## Mo₅Ta₄Zr (space group P4/mmm)
DFT-r2SCAN results
absorption of a small sphere in water (400 to 700 nm): 14 μm²/μm³
absorption of a small sphere in water (700 to 1350 nm): 3.9 μm²/μm³

## InZnPdBa (space group R3m)
DFT-r2SCAN results
absorption of a small sphere in water (400 to 700 nm): 34 μm²/μm³
absorption of a small sphere in water (700 to 1350 nm): 5.4 μm²/μm³

## GaZn₂Ir₂NiZr₃ (space group Amm2)
DFT-r2SCAN results
absorption of a small sphere in water (400 to 700 nm): 13 μm²/μm³
absorption of a small sphere in water (700 to 1350 nm): 5.5 μm²/μm³

## Ga₃Ni₄Ti₂ (space group C2/m)
DFT-r2SCAN results
absorption of a small sphere in water (400 to 700 nm): 9.6 μm²/μm³
absorption of a small sphere in water (700 to 1350 nm): 5.5 μm²/μm³

## SnPdY (space group P6̄2m)
DFT-r2SCAN results
absorption of a small sphere in water (400 to 700 nm): 14 μm²/μm³
absorption of a small sphere in water (700 to 1350 nm): 3.3 μm²/μm³

## Al₃InZn₄Ca₂ (space group P4̄m2)
DFT-r2SCAN results
absorption of a small sphere in water (400 to 700 nm): 12 μm²/μm³
absorption of a small sphere in water (700 to 1350 nm): 7.7 μm²/μm³

## AlZn₂RhSc₄ (space group R3̄m)
DFT-r2SCAN results
absorption of a small sphere in water (400 to 700 nm): 18 μm²/μm³
absorption of a small sphere in water (700 to 1350 nm): 6.7 μm²/μm³

## Ta6Ru5Pd (space group Immm)
DFT-r2SCAN results
absorption of a small sphere in water (400 to 700 nm): 9.5 μm²/μm³
absorption of a small sphere in water (700 to 1350 nm): 5.4 μm²/μm³

## Er4YAl15 (space group R-3m)
DFT-r2SCAN results
absorption of a small sphere in water (400 to 700 nm): 10 μm²/μm³
absorption of a small sphere in water (700 to 1350 nm): 4.0 μm²/μm³

## ReScRa₂O₆ (space group Fm3̄m)
DFT-r2SCAN results
absorption of a small sphere in water (400 to 700 nm): 0.83 μm²/μm³
absorption of a small sphere in water (700 to 1350 nm): 10 μm²/μm³

## Au₂Ag₃Pd₂ (space group C2/m)
DFT-r2SCAN results
absorption of a small sphere in water (400 to 700 nm): 23 μm²/μm³
absorption of a small sphere in water (700 to 1350 nm): 5.5 μm²/μm³

## ZnAg₁₁Ca (space group C2/m)
DFT-r2SCAN results
absorption of a small sphere in water (400 to 700 nm): 34 μm²/μm³
absorption of a small sphere in water (700 to 1350 nm): 1.6 μm²/μm³

## Ga₄Rh₅Sc (space group P4/mmm)
DFT-r2SCAN results
absorption of a small sphere in water (400 to 700 nm): 15 μm²/μm³
absorption of a small sphere in water (700 to 1350 nm): 6.2 μm²/μm³

## Pd4PtBi2 (space group C2/m)
DFT-r2SCAN results
absorption of a small sphere in water (400 to 700 nm): 18 μm²/μm³
absorption of a small sphere in water (700 to 1350 nm): 4.8 μm²/μm³

## ScIn2 (space group Pnma)
DFT-r2SCAN results
absorption of a small sphere in water (400 to 700 nm): 15 μm²/μm³
absorption of a small sphere in water (700 to 1350 nm): 5.3 μm²/μm³

## TiPdB (space group Cmcm)
DFT-r2SCAN results
absorption of a small sphere in water (400 to 700 nm): 13 μm²/μm³
absorption of a small sphere in water (700 to 1350 nm): 4.8 μm²/μm³

## GaPu (space group Immm)
DFT-r2SCAN results
absorption of a small sphere in water (400 to 700 nm): 15 μm²/μm³
absorption of a small sphere in water (700 to 1350 nm): 4.3 μm²/μm³

## Al₄Au₃Ca₂Si (space group P4̄m2)
DFT-r2SCAN results
absorption of a small sphere in water (400 to 700 nm): 20 μm²/μm³
absorption of a small sphere in water (700 to 1350 nm): 5.3 μm²/μm³

## AlMoHf (space group Imma)
DFT-r2SCAN results
absorption of a small sphere in water (400 to 700 nm): 14 μm²/μm³
absorption of a small sphere in water (700 to 1350 nm): 4.2 μm²/μm³

## PdRh₃Ba₂Sb₄ (space group P4̄m2)
DFT-r2SCAN results
absorption of a small sphere in water (400 to 700 nm): 28 μm²/μm³
absorption of a small sphere in water (700 to 1350 nm): 8.2 μm²/μm³

## HgNaFr₂F₆ (space group Fm3̄m)
DFT-r2SCAN results
absorption of a small sphere in water (400 to 700 nm): 14 μm²/μm³
absorption of a small sphere in water (700 to 1350 nm): 1.5 μm²/μm³

## InZnZrMg (space group Pmmm)
DFT-r2SCAN results
absorption of a small sphere in water (400 to 700 nm): 14 μm²/μm³
absorption of a small sphere in water (700 to 1350 nm): 6.8 μm²/μm³

## In5Te6 (space group C2/m)
r2SCAN+rVV10 results
absorption of a small sphere in water (400 to 700 nm): 11 μm²/μm³
absorption of a small sphere in water (700 to 1350 nm): 11 μm²/μm³

## HfGa3Al2 (space group Cmmm)
DFT-r2SCAN results
absorption of a small sphere in water (400 to 700 nm): 8.1 μm²/μm³
absorption of a small sphere in water (700 to 1350 nm): 2.9 μm²/μm³

## Ca2Ni4Ge3 (space group Cmce)
DFT-r2SCAN results
absorption of a small sphere in water (400 to 700 nm): 25 μm²/μm³
absorption of a small sphere in water (700 to 1350 nm): 5.9 μm²/μm³

## Pt2CuZn (space group Fm-3m)
DFT-r2SCAN results
absorption of a small sphere in water (400 to 700 nm): 18 μm²/μm³
absorption of a small sphere in water (700 to 1350 nm): 4.7 μm²/μm³

## GaCu₂ (space group P6̄2m)
DFT-r2SCAN results
absorption of a small sphere in water (400 to 700 nm): 15 μm²/μm³
absorption of a small sphere in water (700 to 1350 nm): 4.2 μm²/μm³

## Pt₁₂HfMg₃ (space group P4/mmm)
DFT-r2SCAN results
absorption of a small sphere in water (400 to 700 nm): 11 μm²/μm³
absorption of a small sphere in water (700 to 1350 nm): 4.9 μm²/μm³

## In₃IrSr₂ (space group P6₃/mmc)
DFT-r2SCAN results
absorption of a small sphere in water (400 to 700 nm): 17 μm²/μm³
absorption of a small sphere in water (700 to 1350 nm): 5.9 μm²/μm³

## Bi₂Ba₂O₅ (space group P4/mmm)
DFT-r2SCAN results
absorption of a small sphere in water (400 to 700 nm): 7.9 μm²/μm³
absorption of a small sphere in water (700 to 1350 nm): 1.8 μm²/μm³

## Zn₃Au₂Mg₃ (space group Cmcm)
DFT-r2SCAN results
absorption of a small sphere in water (400 to 700 nm): 13 μm²/μm³
absorption of a small sphere in water (700 to 1350 nm): 2.2 μm²/μm³

## Ga₂CuPd₆ (space group P4₂/mnm)
DFT-r2SCAN results
absorption of a small sphere in water (400 to 700 nm): 21 μm²/μm³
absorption of a small sphere in water (700 to 1350 nm): 4.9 μm²/μm³